Task: estimate the DFT-PBE result for Ga2 La1 Ni3 (space group P6̄2m).
Answer: max. atomic spin moment m_s 0.000 Bohr magnetons